* decomposition of surface-bound CH₂CHO to surface-bound CHCHO and hydrogen adatom on Mo(321): RPBE//rev-vdW-DF2 ETS − EIS, with the adsorbed reactant as initial state 0.54 eV